| crystal | symmetry | case | functional | remark | result |
|---|---|---|---|---|---|
| MoO4Sn | No. 109 | W_{Mo} center, substitution level 1/4 | HSE12 | not the ground state | net spin magnetic moment per cell 8 Bohr magnetons; largest on-site spin moment 1.810 Bohr magnetons |
| AuCaLaPd | No. 216 | - | WC | - | DOS near EF (about ±0.2 eV) 0.616 states/eV per atom; average vF 5.559 10⁵ m/s |
| W6IrCo | Pm-3 | neutral Ir-on-W antisite, 32-atom cell | DFT-r2SCAN | - | DOS near EF (about ±0.4 eV) 0.840 states/eV per atom; spin polarization near the Fermi level -7.55 %; net spin magnetic moment per cell 9.968 Bohr magnetons; largest on-site spin moment 1.739 Bohr magnetons |
| ordered Hg0.75Zn0.25Te | No. 7 | - | DFT-r2SCAN | - | volume per atom 33.7 Å3/atom |